Calculated properties

YRhAl4 [Cmcm] | DFT (r2SCAN) | width of the hyperbolic region 0.00 eV | average interband dielectric loss factor ε″ over the 800–2500 nm band 37
BaAg2Sn [R-3m] | DFT (r2SCAN) | width of the hyperbolic region 0.00 eV | average interband dielectric loss factor ε″ over the 800–2500 nm band 23
IrPdZnSn [I-4m2] | DFT (r2SCAN) | width of the hyperbolic region 0.00 eV | average interband dielectric loss factor ε″ over the 800–2500 nm band 21
BaRhAuP [P4/nmm] | DFT (r2SCAN) | width of the hyperbolic region 0.00 eV | average interband dielectric loss factor ε″ over the 800–2500 nm band 27
YSc4Ag5 [P4/mmm] | DFT (r2SCAN) | width of the hyperbolic region 0.00 eV | average interband dielectric loss factor ε″ over the 800–2500 nm band 22
Ba3MgIn [Cmcm] | DFT (r2SCAN) | width of the hyperbolic region 0.00 eV | average interband dielectric loss factor ε″ over the 800–2500 nm band 30
Sr2Ag4Zn3In [P-4m2] | DFT (r2SCAN) | width of the hyperbolic region 0.00 eV | average interband dielectric loss factor ε″ over the 800–2500 nm band 41
MgRh3Al2 [P4/mmm] | DFT (r2SCAN) | width of the hyperbolic region 0.00 eV | average interband dielectric loss factor ε″ over the 800–2500 nm band 22
CoNi3Cu [R3m] | DFT (r2SCAN) | width of the hyperbolic region 0.00 eV | average interband dielectric loss factor ε″ over the 800–2500 nm band 38
Sr2MgPt3Al4 [P-4m2] | DFT (r2SCAN) | width of the hyperbolic region 0.00 eV | average interband dielectric loss factor ε″ over the 800–2500 nm band 35
LaScSe2 [R-3m] | DFT (r2SCAN) | width of the hyperbolic region 0.00 eV | average interband dielectric loss factor ε″ over the 800–2500 nm band 8.3
La3Mg [C2/m] | DFT (r2SCAN) | width of the hyperbolic region 0.00 eV | average interband dielectric loss factor ε″ over the 800–2500 nm band 56